Relaxed structures from a DFT study of C on Si's site near the interface of SiO2 on the polar faces of 4H-SiC (model 3)

They can include metastable forms and reference structures, such as a clean host or a free molecule. Learned potentials proposed many of the starting structures, and made any amorphous part.

A periodic cell (C92H8O62Si118, charge -1, net moment 1 μB), relaxed in r2SCAN:
280
Lattice="11.0972 0 0 -0.4268 11.089 0 -0.2774 0.1456 26.3739" pbc="T T T"
C 4.086 4.488 0.624
C 3.234 7.537 0.587
C 8.043 0.794 0.674
C 5.032 1.551 0.725
C 10.118 3.02 0.736
C 7.128 3.776 0.68
C 1.153 5.18 0.734
C 5.444 9.676 0.686
C 9.282 5.98 0.785
C 6.288 6.723 0.764
C 0.306 8.181 0.767
C 8.498 9.016 0.813
C 0.182 0.133 0.853
C 2.253 10.611 0.904
C 1.97 2.042 1.079
Si 9.808 1.274 1.284
Si 6.745 2.037 1.311
Si 3.688 2.724 1.298
Si 0.739 3.423 1.321
Si 8.849 4.25 1.312
Si 5.831 4.984 1.307
Si 2.84 5.756 1.262
Si -0.108 6.449 1.341
Si 8.019 7.224 1.338
Si 4.982 7.962 1.297
Si 1.975 8.749 1.345
Si 4.12 10.941 1.311
Si 10.244 9.496 1.395
Si 7.144 10.205 1.362
C 1.616 0.579 1.563
C 1.61 0.554 3.162
C 9.718 1.291 3.204
C 6.73 2.037 3.205
C 3.751 2.788 3.212
C 0.733 3.522 3.234
C 8.849 4.253 3.213
C 5.856 4.994 3.199
C 2.876 5.747 3.175
C -0.103 6.472 3.233
C 8.008 7.231 3.226
C 4.998 7.954 3.196
C 2.03 8.686 3.237
C 7.153 10.176 3.237
C 4.168 10.908 3.211
C 10.163 9.434 3.273
Si 6.296 0.316 3.845
Si 3.31 1.059 3.827
Si 0.328 1.79 3.835
Si 8.442 2.524 3.831
Si 5.447 3.27 3.834
Si 2.451 4.013 3.82
Si 10.562 4.748 3.848
Si 7.573 5.489 3.828
Si 4.575 6.227 3.823
Si 1.602 6.965 3.847
Si 6.714 8.446 3.837
Si 3.731 9.186 3.844
Si 9.723 7.71 3.859
Si 0.765 9.93 3.868
Si 8.873 10.666 3.855
C 6.298 0.309 5.742
C 3.306 1.051 5.735
C 0.333 1.784 5.742
C 8.439 2.525 5.735
C 5.45 3.268 5.733
C 2.46 4.017 5.729
C 7.576 5.488 5.731
C 4.584 6.227 5.726
C 1.607 6.967 5.75
C 6.717 8.439 5.737
C 3.736 9.183 5.745
C 10.569 4.752 5.75
C 9.719 7.706 5.758
C 0.761 9.931 5.769
C 8.862 10.657 5.753
Si 6.728 2.034 6.349
Si 3.736 2.781 6.346
Si 8.863 4.256 6.349
Si 5.866 4.996 6.346
Si 1.607 0.564 6.384
Si 9.721 1.293 6.357
Si 0.757 3.518 6.358
Si 2.882 5.735 6.362
Si -0.098 6.476 6.375
Si 8.007 7.213 6.356
Si 5.01 7.947 6.36
Si 2.033 8.689 6.38
Si 10.146 9.431 6.382
Si 7.153 10.16 6.36
Si 4.161 10.908 6.359
C 9.721 1.289 8.245
C 6.724 2.027 8.235
C 3.733 2.777 8.239
C 8.871 4.258 8.237
C 5.863 4.997 8.236
C 8.014 7.213 8.247
C 1.605 0.562 8.286
C 0.76 3.518 8.26
C 2.881 5.734 8.26
C -0.09 6.484 8.272
C 5.009 7.944 8.255
C 2.032 8.687 8.282
C 10.149 9.43 8.286
C 7.158 10.15 8.253
C 4.16 10.903 8.252
Si 7.157 3.762 8.832
Si 10.991 0.066 8.917
Si 8.013 0.791 8.854
Si 5.004 1.545 8.863
Si 2.04 2.29 8.905
Si 10.148 3.011 8.864
Si 4.152 4.496 8.876
Si 1.179 5.245 8.9
Si 9.3 5.988 8.874
Si 6.308 6.723 8.863
Si 3.304 7.449 8.909
Si 0.33 8.206 8.932
Si 8.446 8.925 8.908
Si 5.444 9.669 8.874
Si 2.457 10.412 8.905
C 8.005 0.777 10.731
C 10.149 2.999 10.749
C 7.162 3.762 10.699
C 6.318 6.723 10.745
C -0.112 0.072 10.835
C 4.995 1.542 10.753
C 2.045 2.295 10.821
C 4.146 4.496 10.776
C 1.176 5.247 10.806
C 9.319 5.991 10.763
C 3.298 7.442 10.827
C 8.457 8.914 10.829
C 5.443 9.659 10.766
C 2.457 10.413 10.807
C 0.337 8.218 10.861
Si 6.723 2.028 11.281
Si 8.881 4.253 11.306
Si 5.875 4.992 11.303
Si 1.608 0.566 11.434
Si 9.669 1.299 11.421
Si 0.74 3.522 11.406
Si 8.025 7.167 11.431
Si 5.023 7.927 11.387
Si 7.156 10.146 11.384
Si 4.173 10.899 11.39
Si 3.761 2.786 11.462
Si 2.872 5.709 11.468
Si -0.085 6.486 11.458
Si 2.05 8.705 11.488
Si 10.151 9.445 11.509
C 6.718 2.005 13.094
C 8.908 4.263 13.13
C 5.86 4.995 13.122
C 1.61 0.597 13.321
C 0.711 3.526 13.29
C 5.03 7.889 13.265
C 7.142 10.12 13.264
C 4.195 10.892 13.28
C 9.616 1.308 13.351
C 3.794 2.79 13.449
C 2.868 5.685 13.434
C -0.059 6.496 13.383
C 8.031 7.12 13.361
C 2.084 8.731 13.429
C 10.158 9.47 13.478
Si 6.329 0.344 13.781
Si 0.242 1.803 13.84
Si 6.743 8.361 13.844
Si 3.364 1.032 13.921
Si 8.287 2.663 13.858
Si 5.651 3.31 13.89
Si 10.515 4.768 13.885
Si 7.54 5.275 13.88
Si 4.636 6.145 13.864
Si 2.39 3.923 14.041
Si 1.655 7.004 14.036
Si 9.719 7.693 14.014
Si 3.858 9.169 13.967
Si 8.781 10.669 14
Si 0.81 10.002 14.068
C 7.168 3.738 15.109
O 6.462 0.57 15.4
O 3.426 0.849 15.546
O 0.096 1.867 15.454
O 10.21 4.832 15.516
O 4.86 5.934 15.477
H 9.705 7.659 15.498
O 6.708 8.253 15.47
O 4.229 9.144 15.602
O 8.463 10.682 15.637
O 2.05 3.642 15.677
O 1.784 7.197 15.675
O 1.018 10.25 15.716
H 7.174 3.73 16.195
Si 1.014 2.65 16.523
Si 5.553 8.74 16.498
Si 7.119 11.106 16.468
Si 2.404 0.17 16.602
Si 10.512 4.882 17.104
Si 4.724 6.028 17.077
Si 1.875 6.746 17.229
O 1.708 1.451 17.341
O 6.301 9.947 17.282
O 7.938 1.179 17.501
O -0.005 3.424 17.512
O 0.6 5.859 17.494
O 3.187 5.857 17.489
O 5.222 7.519 17.506
O 5.525 4.836 17.798
O 2.726 10.529 17.818
O 9.323 5.494 18.02
O 1.838 7.842 18.414
Si 7.643 1.639 19.007
O 7.071 3.155 19.028
Si 5.749 4.072 19.21
O 10.523 7.619 19.431
Si 2.593 10.515 19.436
Si 9.623 6.25 19.457
O 4.493 3.141 19.631
O 6.555 0.657 19.715
Si 0.925 8.194 19.724
O 9.03 1.557 19.839
O 1.169 9.807 19.841
O 3.844 9.594 19.916
O 8.173 6.678 20.006
O 3.085 0.919 20.074
O 5.993 5.2 20.337
O 10.385 5.131 20.357
O 5.876 7.854 20.505
Si 3.865 2.162 20.78
Si 6.772 6.542 20.792
Si 4.779 8.915 21.051
O 1.38 7.581 21.16
Si 6.301 0.578 21.331
Si 9.1 1.628 21.459
O 5.05 1.531 21.688
O 2.936 3.035 21.759
Si 10.353 4.468 21.838
O 5.578 10.138 21.768
O 9.444 3.141 21.866
O 7.626 1.198 22.015
O 10.162 0.589 22.082
O 2.827 5.67 22.107
O 3.817 8.108 22.054
Si 2.479 7.24 22.307
O 0.71 4.167 22.419
O 7.097 6.372 22.369
Si 2.302 4.227 22.647
O 9.63 5.559 22.769
O 8.552 9.613 23.212
Si 8.244 5.985 23.436
Si 9.475 10.933 23.503
O 2.002 7.574 23.853
O 2.709 4.178 24.222
O 8.613 7.27 24.321
O -0.277 10.567 24.288
Si 7.97 8.724 24.426
O 9.004 0.791 24.459
O 7.768 4.883 24.485
O 5.274 4.149 24.626
O 6.367 8.585 24.572
O 7.117 2.416 24.673
O 3.9 9.135 24.681
O 5.938 11.097 24.675
O 4.053 6.408 24.791
O 0.732 1.994 25.016
Si 3.9 4.817 25.133
Si 3.14 7.739 25.056
Si 7.588 0.978 25.194
Si 6.751 3.868 25.205
Si 5.325 9.689 25.208
Si 0.717 0.503 25.48
O 8.485 9.444 25.775
O 1.752 10.846 25.863
H 4.72 1.68 26.001
H 9.932 3.14 26.013
H 0.833 5.317 26.008
H 6.029 6.862 26.044
H 0.019 8.376 26.043
H 9.034 6.136 26.07

A periodic cell (C92H8O62Si118, charge -2), relaxed in r2SCAN:
280
Lattice="11.0972 0 0 -0.4268 11.089 0 -0.2774 0.1456 26.3739" pbc="T T T"
C 4.075 4.49 0.635
C 3.226 7.541 0.588
C 8.029 0.799 0.676
C 5.02 1.565 0.736
C 10.124 3.029 0.729
C 7.121 3.78 0.684
C 1.146 5.186 0.738
C 5.435 9.677 0.684
C 0.181 0.154 0.83
C 9.274 5.986 0.785
C 6.279 6.724 0.767
C 0.295 8.187 0.762
C 8.483 9.018 0.82
C 2.242 10.632 0.875
C 1.965 2.054 0.99
Si 9.808 1.283 1.266
Si 6.729 2.041 1.313
Si 3.619 2.711 1.289
Si 0.78 3.394 1.302
Si 8.852 4.25 1.303
Si 5.816 4.981 1.308
Si 2.831 5.757 1.261
Si -0.111 6.453 1.335
Si 8.011 7.229 1.338
Si 4.973 7.967 1.293
Si 1.965 8.769 1.325
Si 4.107 10.955 1.298
Si 10.238 9.516 1.377
Si 7.133 10.211 1.362
C 1.614 0.622 1.533
C 1.604 0.56 3.152
C 9.714 1.298 3.199
C 6.727 2.044 3.211
C 3.757 2.796 3.226
C 0.723 3.533 3.238
C 8.844 4.259 3.211
C 5.851 4.999 3.204
C 2.869 5.752 3.178
C -0.11 6.48 3.233
C 8.002 7.236 3.229
C 4.991 7.959 3.196
C 2.023 8.696 3.227
C 7.145 10.183 3.24
C 4.161 10.914 3.208
C 10.157 9.444 3.266
Si 6.287 0.324 3.839
Si 3.3 1.072 3.814
Si 0.33 1.798 3.819
Si 8.44 2.529 3.823
Si 5.438 3.274 3.835
Si 2.445 4.009 3.81
Si 10.56 4.751 3.842
Si 7.568 5.493 3.823
Si 4.569 6.231 3.818
Si 1.596 6.973 3.837
Si 9.72 7.72 3.85
Si 6.708 8.452 3.832
Si 3.722 9.195 3.834
Si 8.87 10.675 3.844
Si 0.761 9.946 3.855
C 6.292 0.315 5.743
C 3.302 1.055 5.735
C 0.329 1.789 5.74
C 8.437 2.531 5.736
C 5.451 3.275 5.741
C 2.456 4.023 5.731
C 7.572 5.494 5.732
C 4.58 6.232 5.728
C 1.602 6.973 5.748
C 6.712 8.444 5.738
C 3.731 9.188 5.743
C 10.562 4.761 5.753
C 9.713 7.713 5.756
C 0.756 9.934 5.768
C 8.858 10.663 5.751
Si 9.719 1.299 6.349
Si 6.726 2.04 6.346
Si 3.733 2.786 6.337
Si 0.752 3.523 6.348
Si 8.86 4.262 6.345
Si 5.863 5.001 6.343
Si 8.004 7.218 6.35
Si 1.603 0.569 6.374
Si 2.877 5.739 6.355
Si -0.103 6.482 6.367
Si 5.004 7.953 6.353
Si 2.027 8.695 6.372
Si 10.143 9.437 6.373
Si 7.149 10.167 6.353
Si 4.155 10.914 6.352
C 9.718 1.293 8.245
C 6.721 2.03 8.237
C 3.73 2.781 8.239
C 8.867 4.261 8.238
C 5.86 5.002 8.239
C 8.011 7.217 8.247
C 1.602 0.566 8.286
C 0.756 3.522 8.259
C 2.878 5.739 8.26
C -0.093 6.49 8.272
C 5.005 7.949 8.255
C 2.029 8.692 8.282
C 10.145 9.434 8.285
C 7.154 10.154 8.253
C 4.157 10.907 8.253
Si 7.153 3.766 8.829
Si 10.989 0.07 8.912
Si 8.01 0.795 8.85
Si 5.001 1.548 8.859
Si 2.037 2.294 8.899
Si 10.145 3.014 8.859
Si 4.148 4.5 8.872
Si 1.176 5.249 8.894
Si 9.297 5.992 8.869
Si 6.304 6.728 8.859
Si 3.3 7.454 8.905
Si 0.327 8.21 8.927
Si 8.443 8.93 8.903
Si 5.44 9.673 8.871
Si 2.454 10.416 8.9
C 8.003 0.779 10.732
C 10.147 3.002 10.749
C 7.159 3.764 10.7
C 6.315 6.727 10.745
C -0.114 0.075 10.836
C 4.993 1.544 10.754
C 2.042 2.298 10.821
C 4.143 4.499 10.777
C 1.173 5.25 10.806
C 9.316 5.994 10.763
C 3.296 7.444 10.827
C 8.455 8.917 10.829
C 5.441 9.661 10.767
C 2.455 10.416 10.808
C 0.335 8.221 10.861
Si 6.721 2.03 11.279
Si 8.879 4.256 11.303
Si 5.872 4.995 11.3
Si 1.606 0.569 11.431
Si 9.667 1.302 11.418
Si 0.738 3.525 11.403
Si 8.023 7.17 11.427
Si 5.021 7.929 11.385
Si 7.153 10.149 11.382
Si 4.171 10.901 11.389
Si 3.758 2.788 11.459
Si 2.87 5.711 11.464
Si -0.087 6.489 11.455
Si 2.048 8.707 11.486
Si 10.149 9.448 11.506
C 6.717 2.006 13.095
C 8.907 4.265 13.129
C 5.858 4.996 13.12
C 1.609 0.598 13.321
C 0.709 3.528 13.29
C 5.029 7.89 13.266
C 7.141 10.121 13.265
C 4.194 10.893 13.283
C 9.614 1.309 13.351
C 2.866 5.686 13.435
C -0.06 6.498 13.383
C 8.03 7.122 13.36
C 2.083 8.732 13.432
C 3.792 2.791 13.451
C 10.156 9.472 13.479
Si 6.328 0.346 13.784
Si 0.241 1.804 13.838
Si 6.742 8.361 13.842
Si 3.362 1.033 13.921
Si 8.286 2.665 13.857
Si 5.649 3.311 13.889
Si 10.514 4.769 13.884
Si 7.538 5.277 13.877
Si 4.635 6.145 13.864
Si 2.388 3.923 14.041
Si 1.654 7.004 14.036
Si 9.717 7.694 14.013
Si 3.857 9.169 13.968
Si 8.779 10.671 14.001
Si 0.808 10.003 14.068
C 7.167 3.74 15.108
O 6.465 0.573 15.405
O 3.424 0.847 15.547
O 0.095 1.864 15.452
O 10.21 4.832 15.517
O 4.861 5.928 15.477
H 9.703 7.66 15.497
O 6.709 8.25 15.469
O 4.23 9.14 15.605
O 8.462 10.682 15.639
O 2.047 3.641 15.678
O 1.785 7.193 15.677
O 1.015 10.25 15.717
H 7.174 3.731 16.194
Si 1.011 2.648 16.522
Si 5.555 8.733 16.498
Si 7.12 11.106 16.475
Si 2.402 0.168 16.604
Si 10.511 4.879 17.105
Si 4.731 6.016 17.079
Si 1.879 6.74 17.231
O 1.706 1.45 17.341
O 6.3 9.943 17.281
O 7.944 1.168 17.515
O -0.012 3.418 17.509
O 0.61 5.845 17.494
O 3.193 5.853 17.49
O 5.23 7.509 17.504
O 5.527 4.818 17.795
O 2.72 10.526 17.821
O 9.325 5.496 18.018
O 1.838 7.834 18.414
Si 7.657 1.623 19.029
O 7.085 3.143 19.036
Si 5.758 4.057 19.213
O 10.526 7.607 19.431
Si 2.592 10.508 19.442
Si 9.616 6.244 19.465
O 4.502 3.126 19.632
O 6.556 0.647 19.724
Si 0.927 8.182 19.732
O 1.17 9.796 19.842
O 9.042 1.521 19.858
O 3.842 9.583 19.913
O 8.164 6.686 19.992
O 3.088 0.912 20.076
O 5.994 5.197 20.326
O 10.359 5.12 20.366
O 5.867 7.848 20.495
Si 3.869 2.154 20.789
Si 6.768 6.54 20.789
Si 4.774 8.907 21.056
O 1.386 7.561 21.157
Si 6.308 0.568 21.344
Si 9.126 1.585 21.488
O 5.054 1.522 21.693
O 2.938 3.031 21.756
O 5.57 10.128 21.77
O 9.451 3.112 21.862
Si 10.339 4.449 21.851
O 7.632 1.185 22.019
O 10.182 0.544 22.1
O 2.835 5.655 22.114
O 3.813 8.097 22.051
Si 2.479 7.223 22.316
O 0.71 4.181 22.401
O 7.091 6.367 22.36
Si 2.296 4.214 22.657
O 9.607 5.532 22.781
O 8.53 9.635 23.207
Si 8.228 5.987 23.445
Si 9.524 10.925 23.559
O 1.996 7.563 23.852
O 2.689 4.162 24.231
O 8.599 7.282 24.308
Si 7.955 8.742 24.411
O -0.336 10.334 24.392
O 8.969 0.759 24.461
O 0.466 1.751 24.539
O 7.729 4.899 24.492
O 6.348 8.591 24.547
O 5.25 4.131 24.632
O 7.115 2.419 24.67
O 3.886 9.126 24.679
O 5.899 11.109 24.677
O 4.035 6.394 24.79
Si 3.132 7.73 25.062
Si 7.569 0.973 25.194
Si 6.732 3.863 25.212
Si 3.88 4.803 25.15
Si 5.311 9.689 25.203
Si 0.694 0.482 25.41
O 8.434 9.442 25.781
O 1.756 10.885 25.834
H 4.701 1.696 26.012
H 9.935 3.14 26.004
H 0.83 5.327 26.011
H 6.022 6.863 26.047
H 0 8.389 26.038
H 9.026 6.149 26.071

A periodic cell (C92H8O62Si118, charge -2), relaxed in r2SCAN:
280
Lattice="11.0972 0 0 -0.4268 11.089 0 -0.2774 0.1456 26.3739" pbc="T T T"
C 4.078 4.478 0.606
C 3.24 7.525 0.583
C 8.039 0.794 0.671
C 5.018 1.532 0.713
C 10.118 3.009 0.737
C 7.115 3.772 0.677
C 1.146 5.179 0.743
C 5.462 9.667 0.677
C 9.282 5.97 0.784
C 6.286 6.72 0.753
C 0.315 8.168 0.8
C 8.51 9.011 0.822
C 0.164 0.095 0.884
C 1.911 2.009 0.886
C 2.275 10.543 0.963
Si 9.787 1.266 1.309
Si 6.734 2.028 1.321
Si 3.683 2.719 1.277
Si 8.837 4.243 1.325
Si 5.82 4.985 1.308
Si 2.841 5.748 1.269
Si 8.016 7.215 1.335
Si 4.984 7.957 1.304
Si 4.138 10.913 1.328
Si 0.714 3.45 1.379
Si -0.113 6.438 1.369
Si 1.993 8.703 1.4
Si 10.237 9.461 1.439
Si 7.149 10.2 1.369
C 1.608 0.543 1.579
C 1.61 0.549 3.149
C 9.715 1.281 3.208
C 6.722 2.024 3.199
C 3.721 2.77 3.174
C 0.732 3.505 3.247
C 8.843 4.241 3.211
C 5.845 4.98 3.191
C 2.872 5.734 3.177
C -0.107 6.455 3.246
C 8.008 7.218 3.219
C 5.001 7.942 3.197
C 7.155 10.165 3.239
C 4.168 10.892 3.211
C 2.031 8.658 3.265
C 10.165 9.422 3.291
Si 6.292 0.305 3.85
Si 3.317 1.042 3.832
Si 0.324 1.773 3.849
Si 8.431 2.515 3.837
Si 5.433 3.251 3.827
Si 2.45 4.003 3.826
Si 7.566 5.475 3.835
Si 4.574 6.217 3.828
Si 6.716 8.432 3.846
Si 10.552 4.736 3.862
Si 1.597 6.944 3.872
Si 9.722 7.692 3.879
Si 3.735 9.171 3.854
Si 0.773 9.913 3.885
Si 8.87 10.652 3.868
C 6.3 0.292 5.74
C 3.309 1.036 5.729
C 0.336 1.766 5.743
C 8.438 2.508 5.733
C 5.443 3.25 5.72
C 2.464 3.998 5.727
C 7.576 5.473 5.729
C 4.586 6.211 5.726
C 6.722 8.422 5.738
C 3.742 9.165 5.748
C 10.569 4.733 5.754
C 1.609 6.945 5.761
C 9.72 7.688 5.765
C 0.767 9.916 5.77
C 8.865 10.642 5.757
Si 1.613 0.547 6.392
Si 9.72 1.279 6.369
Si 6.724 2.019 6.354
Si 3.737 2.763 6.357
Si 0.759 3.501 6.369
Si 8.86 4.239 6.361
Si 5.865 4.978 6.351
Si 2.886 5.717 6.375
Si -0.098 6.459 6.392
Si 8.008 7.196 6.37
Si 5.014 7.931 6.37
Si 2.037 8.672 6.391
Si 10.151 9.414 6.391
Si 7.153 10.145 6.369
Si 4.163 10.893 6.367
C 9.719 1.28 8.248
C 6.72 2.018 8.234
C 3.73 2.766 8.244
C 8.866 4.246 8.24
C 5.861 4.983 8.237
C 1.605 0.549 8.285
C 0.757 3.506 8.26
C 2.881 5.72 8.265
C -0.094 6.47 8.28
C 8.011 7.201 8.254
C 5.008 7.93 8.257
C 2.032 8.673 8.285
C 10.15 9.418 8.283
C 7.154 10.14 8.252
C 4.157 10.892 8.253
Si 7.153 3.753 8.846
Si 10.99 0.055 8.924
Si 8.008 0.782 8.862
Si 5.002 1.534 8.872
Si 2.034 2.276 8.914
Si 10.143 3.003 8.877
Si 4.153 4.485 8.894
Si 1.177 5.233 8.911
Si 9.295 5.975 8.889
Si 6.304 6.708 8.878
Si 3.303 7.438 8.92
Si 0.328 8.194 8.938
Si 8.446 8.921 8.913
Si 5.441 9.657 8.88
Si 2.455 10.399 8.91
C 7.999 0.774 10.732
C 7.157 3.757 10.708
C -0.114 0.063 10.829
C 4.992 1.534 10.758
C 2.037 2.285 10.815
C 10.141 2.997 10.757
C 4.147 4.49 10.789
C 1.173 5.239 10.81
C 9.311 5.982 10.773
C 6.31 6.711 10.755
C 3.293 7.434 10.83
C 8.455 8.914 10.813
C 5.439 9.65 10.765
C 2.451 10.404 10.806
C 0.332 8.209 10.86
Si 6.72 2.026 11.3
Si 8.87 4.246 11.342
Si 5.877 4.982 11.344
Si 1.601 0.558 11.433
Si 9.668 1.29 11.427
Si 0.733 3.512 11.414
Si 8.018 7.171 11.437
Si 5.021 7.917 11.395
Si 7.155 10.142 11.383
Si 4.17 10.891 11.392
Si 3.751 2.779 11.472
Si 2.871 5.698 11.478
Si -0.094 6.475 11.465
Si 2.046 8.694 11.491
Si 10.143 9.44 11.508
C 6.717 2.002 13.105
C 8.899 4.253 13.162
C 5.864 4.98 13.157
C 1.607 0.581 13.32
C 9.62 1.292 13.339
C 0.709 3.515 13.294
C 8.028 7.134 13.334
C 5.025 7.886 13.27
C 7.139 10.116 13.258
C 4.186 10.882 13.277
C 3.779 2.778 13.432
C 2.859 5.676 13.439
C -0.066 6.489 13.383
C 2.08 8.716 13.435
C 10.156 9.458 13.479
Si 6.323 0.338 13.767
Si 0.237 1.79 13.83
Si 6.747 8.358 13.825
Si 3.359 1.028 13.906
Si 8.278 2.651 13.911
Si 10.512 4.758 13.882
Si 4.633 6.138 13.859
Si 5.651 3.292 13.951
Si 2.388 3.909 14.031
Si 7.543 5.272 13.977
Si 1.642 6.988 14.034
Si 9.702 7.681 14.004
Si 3.855 9.161 13.965
Si 8.781 10.664 13.984
Si 0.803 9.989 14.061
C 7.162 3.687 15.152
O 6.427 0.516 15.395
O 3.418 0.852 15.538
O 0.104 1.849 15.452
O 10.281 4.832 15.529
O 4.815 5.963 15.485
H 9.681 7.636 15.49
O 6.708 8.271 15.46
O 4.218 9.138 15.61
O 8.464 10.679 15.631
O 2.057 3.631 15.682
O 1.756 7.166 15.687
O 1.016 10.235 15.719
H 7.171 3.696 16.235
Si 7.112 11.093 16.442
Si 1.019 2.638 16.513
Si 5.556 8.747 16.486
Si 2.401 0.167 16.583
Si 10.539 4.871 17.111
Si 4.72 6.054 17.075
Si 1.871 6.744 17.238
O 1.705 1.437 17.345
O 6.311 9.943 17.292
O 7.908 1.184 17.474
O 0.011 3.409 17.525
O 3.193 5.883 17.535
O 5.232 7.536 17.515
O 0.614 5.847 17.572
O 5.527 4.867 17.806
O 2.736 10.537 17.808
O 9.339 5.48 18.031
O 1.83 7.868 18.409
Si 7.609 1.65 18.964
O 7.055 3.168 19.029
Si 5.745 4.101 19.203
Si 9.638 6.271 19.438
O 10.513 7.656 19.428
Si 2.59 10.536 19.414
O 4.486 3.173 19.635
O 6.528 0.676 19.702
Si 0.918 8.227 19.708
O 9 1.572 19.798
O 1.163 9.841 19.833
O 3.835 9.616 19.922
O 8.187 6.684 20.002
O 3.081 0.939 20.066
O 6 5.214 20.351
O 10.422 5.188 20.376
O 5.89 7.876 20.497
Si 3.859 2.182 20.763
Si 6.784 6.56 20.78
Si 4.782 8.928 21.036
O 1.366 7.636 21.163
Si 6.282 0.595 21.314
Si 9.059 1.679 21.404
O 5.034 1.546 21.686
O 2.921 3.051 21.747
O 9.392 3.192 21.817
Si 10.343 4.493 21.83
O 5.578 10.152 21.761
O 10.154 0.685 22.045
O 7.613 1.212 21.998
O 3.827 8.105 22.036
O 2.769 5.695 22.091
Si 2.466 7.277 22.298
O 0.682 4.119 22.442
O 7.116 6.414 22.362
Si 2.284 4.246 22.626
O 9.634 5.551 22.803
O 8.758 9.664 23.272
Si 8.245 6.016 23.442
Si 9.518 11.084 23.49
O 2.01 7.618 23.849
O 2.688 4.176 24.203
O -0.129 11.047 24.194
O 8.671 7.303 24.299
Si 8.072 8.77 24.441
O 9.023 0.861 24.48
O 7.723 4.941 24.496
O 5.252 4.129 24.607
O 6.467 8.65 24.552
O 7.138 2.45 24.659
O 3.967 9.109 24.659
O 5.949 11.124 24.666
O 4.039 6.398 24.762
Si 3.888 4.812 25.125
Si 3.156 7.745 25.06
Si 7.581 1.013 25.205
Si 6.732 3.889 25.208
Si 5.372 9.696 25.208
Si 0.822 0.411 25.655
O 1.355 1.968 25.812
O 8.581 9.47 25.797
O 1.744 10.596 25.891
H 4.725 1.654 25.989
H 9.893 3.171 26.014
H 0.81 5.315 26.018
H 6.03 6.861 26.032
H 9.047 6.123 26.07
H 0.04 8.346 26.076
